Compound; Case; Theory; Remark; Nuclear quadrupole coupling constant C_Q of ¹⁷O [MHz]
amorphous mixed oxide of indium, gallium and zinc in the atomic proportions 1:4:1; O atom (bonded to 1 In and 2 Ga at 1.84 to 2.05 Å), undefected host, quenched structure no. 8; LAK on r²SCAN geometries; "such values missed their lab check; a learned potential made the glass"; 4.67